Computed values

Crystal; Symmetry; Case; Functional; Result
Sc5GaAs6; P4/mmm; -; rev-vdW-DF2; electronic DOS in a window of about ±0.4 eV centered on the Fermi energy 0.246 states/eV per atom
triclinic C20H12N4NiS8; P-1, No. 2; P = 2 GPa; r²SCAN+D3(BJ); "electronic DOS in a window of about ±0.4 eV centered on the Fermi energy 0.090 states/eV per atom; electron spin polarization in an energy window around EF -14.83 %; highest spin moment of any atom 0.259 Bohr magnetons"